{"formula": "w-AlN", "case": "Ir substitutional on Al, charge +2, no free-carrier scattering, averaged over directions", "xc": "r2SCAN + T-matrix and Boltzmann transport", "remark": "this method missed its lab check on dopants that give free carriers; the defect's scattering is probably a little low", "κL at 300 K with 1 × 10¹⁷ defects/cm³ [W/m·K]": 340, "phonon thermal conductivity at 300 K and a defect density of 1 × 10¹⁸ cm⁻³ [W/m·K]": 316, "phononic thermal conductivity at 300 K with 1 × 10¹⁹ defects per cubic centimetre [W/m·K]": 236, "κph (T = 300 K, N_def = 1 × 10²⁰ cm⁻³) [W/m·K]": 99.5, "lattice thermal conductivity κL (300 K, 1e21 defects/cm³) [W/m·K]": 23.7}
{"formula": "non-crystalline Ga2O3", "case": "Ga atom (neighbours O at 1.85, 1.85, 1.86 and 1.89 Å; nearest metal Ga at 3.02 Å; 4.64 Å from the defect) at an O vacancy holding one H (charge 0; as H on metal; the missing O was bonded to 3 Ga; nearest metals Ga at 1.8 Å, Ga at 2.0 Å, Ga at 2.1 Å, Ga at 3.2 Å and Ga at 3.4 Å)", "xc": "HSE06 on r2SCAN geometries", "remark": "a learned potential made the glass; this form is never the stable one in HSE06", "s contribution to the local spin moment in the PAW sphere [electrons]": 0.002, "p-orbital spin population in the atom's PAW sphere [electrons]": 0.003, "local d spin magnetization in the PAW sphere [electrons]": 0.001}
{"formula": "trifluoroacetylacetone (enol) adsorbed on hydroxylated anatase TiO2(001), with 4.7 terminal OH per nm²", "case": "coverage 0.78 per nm², intact", "xc": "RPBE-D3//r2SCAN+rVV10", "remark": "not checked against measurements; the real surface's reconstruction is left out", "ΔE_ads (negative means binding) [eV]": -0.61}
{"formula": "N substituting for O at the 180° domain wall on (100) in ferroelectric orthorhombic (Pca2_1) HfO2", "case": "with the tetragonal pattern reversed and the polar layers in register, charge -1, defect at (0.25, 0.25, 0.25) of the non-polar parent's cell, 4-fold O site, one defect per 51 Å² of wall", "xc": "LDA on r2SCAN+rVV10 geometries", "remark": "not checked against measurements; uncorrected for its images' field, which can attract the wall", "binding energy of the defect to the domain wall, positive for attraction [eV]": -0.006, "magnitude of the defect energy difference between the two domains [eV]": 0.002}
{"formula": "electron-attachment-induced fragmentation of vapor-phase PtOBr into PtO⁻ and neutral Br", "xc": "ωB97M-V//ωB97X-D3(BJ)", "remark": "not checked against measurements; a ground state's spin is unsure; spin-contaminated", "thermochemical reaction threshold ΔE(0 K) [eV]": 0.64}
{"formula": "TiN(111), with a full layer of O in the places of the next N, and H on one O in three, carrying the product of O-H* + MoO2Cl2 → O-MoO2Cl* + HCl", "case": "reaction MoO2Cl* + H2 → MoHO2* + HCl, 0.93 nm² cell, gas at 10 Pa", "xc": "transition-state theory on optB88-vdW//r2SCAN+rVV10", "remark": "not checked against measurements; a structure isn't fully relaxed; includes a surface proton's move; with estimated vibrations", "log10 of the site-normalised net rate (s⁻¹) at 150 °C, parallel reactions not considered": -17.1, "log10 of the site-normalised net rate (s⁻¹) at 250 °C, parallel reactions not considered": -13.3, "log10 of the site-normalised net rate (s⁻¹) at 350 °C, parallel reactions not considered": -10.7, "log10 of the site-normalised net rate (s⁻¹) at 450 °C, parallel reactions not considered": -8.8}
{"formula": "reaction RuO(dmbd)* → RuO* + dmbd* on Ru(10-15)", "case": "dmbd: 2,3-dimethylbutadiene", "xc": "harmonic transition-state theory on rev-vdW-DF2", "remark": "this method missed its lab check on barriers", "log10 of the rate constant of the forward reaction in s⁻¹ at 200 °C": 10.1, "log10 of the rate constant of the forward reaction in s⁻¹ at 300 °C": 10.6, "log10 of the rate constant of the forward reaction in s⁻¹ at 400 °C": 11.0, "base-10 logarithm of the per-site reverse rate constant in s⁻¹ at 300 °C and unit coverages": 5.6}
{"formula": "electron-induced heterolytic cleavage HCN → CN⁻ + H⁺ in the gas phase", "case": "parent molecule: hydrogen cyanide", "xc": "CCSD(T)//ωB97X-D3(BJ)", "remark": "not checked against measurements", "thermochemical reaction threshold ΔE(0 K) [eV]": 15.13}